Calculated properties

intermediate of the gas-phase ligand exchange VCl4 + Al(N(CH3)2)3 → V(N(CH3)2)Cl3 + Al(N(CH3)2)2Cl, doublet, with both the old and the new bonds, off the path | ωB97X-D3(BJ) | distance between the V and Cl atoms whose bond is broken in the reaction 2.56 angstrom | V-Cl Mayer bond order (bond broken by the reaction) 0.51 | distance between the Al and N atoms whose bond is broken in the reaction 2.02 angstrom | Al-N Mayer bond order (bond broken by the reaction) 0.49 | d(V–N) for the bond formed by the reaction 1.94 angstrom | V-N Mayer bond order (bond formed by the reaction) 0.83